crystal  symmetry  system  method  remark  formation energy E_f [eV]
Ti5GeSi2  Ama2  neutral Ge vacancy, 32-atom cell, from the pure elements  optB88-vdW  doubtful: it includes the strain energy of another functional's geometry  3.49
Pb3Zr2TiO9  P3m1  neutral O vacancy (next to 1 Ti), 30-atom cell, from the pure elements  SevenNet-0+D3(BJ) (machine-learned potential)  -  4.73
Ag₃Rb₂FrSb₂  R3̄m, No. 166  neutral antisite Rb on the Ag sublattice, 32-atom supercell, referenced to the pure elements  DFT-HSE06  doubtful: it includes the strain energy of another functional's geometry  1.17
CASN  P2₁, No. 4  neutral Si vacancy, 36-atom supercell, referenced to the pure elements  DFT-PBEsol  -  11.77
GaZr₄Sb  P4/mcc, No. 124  neutral Sb vacancy, 24-atom supercell, referenced to the pure elements  PET-MAD-S 1.6 (machine-learned potential)  -  2.22
CuZrSiP  P4/nmm, No. 129  neutral Si vacancy, 32-atom supercell, referenced to the pure elements  DFT-PBEsol  -  2.12
Ti₈C₃N₄  C2/m, No. 12  neutral N vacancy (site 2 of 3), 30-atom supercell, referenced to the pure elements  r2SCAN+D3(BJ)-ATM  -  5.27
NaAgF4  I4/mcm  neutral Na vacancy, 24-atom cell, from the pure elements  DFT-PBEsol  -  6.56
Fe-langasite Ba₃Fe₃Si₂TaO₁₄  -  neutral O vacancy (site 1 of 3), 46-atom supercell, referenced to the pure elements  DFT-HSE06  not the ground state  5.59
RhIr  P4/mmm, No. 123  neutral Rh vacancy, Ir-rich environment, 32 atoms per supercell  DFT-r2SCAN  -  1.93
Mo₇Ti  P4/mmm, No. 123  neutral Mo vacancy (site 4 of 4), Ti-rich environment, 32 atoms per supercell  DFT (LDA)  doubtful: it includes the strain energy of another functional's geometry  3.76
Mg4Zn3  P6/mmm  neutral Zn vacancy, 42-atom cell, Zn-rich  DFT-PBEsol  -  0.81
GaAlSeS  P3m1  neutral S-on-Se antisite, 36-atom cell, from the pure elements  DFT (LDA)  doubtful: it includes the strain energy of another functional's geometry  -0.41
Sn₃In₈Sr₃  C2/m, No. 12  neutral In vacancy (5-fold site), 28-atom supercell, referenced to the pure elements  SOGGA  doubtful: it includes the strain energy of another functional's geometry  0.38
SnLa₄SbSe₂  P2/m, No. 10  neutral antisite Sb on the Se sublattice (site 2 of 2), 32-atom supercell, referenced to the pure elements  DFT-PBEsol  doubtful  1.64
VCo3Si5  I-4m2  neutral V-on-Co antisite (next to 8 Si), 36-atom cell, from the pure elements  DFT-HSE06  doubtful: it includes the strain energy of another functional's geometry  1.96
Al₂Zn₃O₆  R3m, No. 160  neutral Al self-interstitial, 44-atom supercell, referenced to the pure elements  r2SCAN+rVV10  doubtful: it includes the strain energy of another functional's geometry  4.12
InPtRh₂  I4/mmm, No. 139  neutral In vacancy, 32-atom supercell, referenced to the pure elements  DFT-r2SCAN  -  2.88
K2Sb2SeTe3  P1  neutral Se-on-Sb antisite (site 1 of 2), 32-atom cell, from the pure elements  r2SCAN+rVV10  -  1.28
MoTa₄Si₃C₈  P3m1, No. 156  neutral Si vacancy (site 2 of 3), 48-atom supercell, referenced to the pure elements  DFT-HSE06  doubtful: it includes the strain energy of another functional's geometry  3.23
YLaNa₂Se₄  P2/m, No. 10  neutral La self-interstitial, 32-atom supercell, referenced to the pure elements  MACE-MPA-0 (machine-learned potential)  -  -0.07
Zn₈S₃Te₅  Pm, No. 6  neutral Zn vacancy (site 1 of 8), 32-atom supercell, referenced to the pure elements  PET-OMat-S (machine-learned potential)  -  2.03
Mg₄BaGeSi₂  P4/mmm, No. 123  neutral Ba vacancy, 32-atom supercell, referenced to the pure elements  mBEEF  doubtful: it includes the strain energy of another functional's geometry  3.14
barium iron tantalate  Fm3̄m, No. 225  neutral Ta vacancy, 40-atom supercell, referenced to the pure elements  DFT-r2SCAN  not the ground state; doubtful  12.66
Cu₃Pd  P6₃/mmc, No. 194  neutral Cu vacancy, Pd-rich environment, 24 atoms per supercell  MACE-MPA-0 (machine-learned potential)  -  0.99
Al₂Mg₆Sr  P4/mmm, No. 123  neutral Mg vacancy (site 1 of 3), 72-atom supercell, referenced to the pure elements  OFR2  doubtful: it includes the strain energy of another functional's geometry  1.00
ScInAlN3  C2/c  neutral N vacancy (site 1 of 2), 36-atom cell, from the pure elements  DFT (LDA)  doubtful: it includes the strain energy of another functional's geometry  3.79
WTa₂Se₄Te₂  P3m1, No. 156  neutral Se vacancy (site 3 of 4), 36-atom supercell, referenced to the pure elements  DFT-HSE06  doubtful: it includes the strain energy of another functional's geometry  2.11
Hf5Fe2Au  I4/mcm  neutral Fe vacancy, 32-atom cell, from the pure elements  DFT-HSE06  doubtful: it includes the strain energy of another functional's geometry  0.03
Cu₂Ge  P4/nmm, No. 129  neutral antisite Cu on the Ge sublattice, Cu-rich environment, 24 atoms per supercell  DFT-r2SCAN  -  0.83
Ag₅Pt₄  I4/mmm, No. 139  neutral antisite Ag on the Pt sublattice, Ag-rich environment, 27 atoms per supercell  PET-MAD-S 1.6 (machine-learned potential)  -  -0.04
WTaSSe₃  P6̄m2, No. 187  neutral Se vacancy (site 2 of 3), 36-atom supercell, referenced to the pure elements  DFT-HSE06  doubtful: it includes the strain energy of another functional's geometry  2.10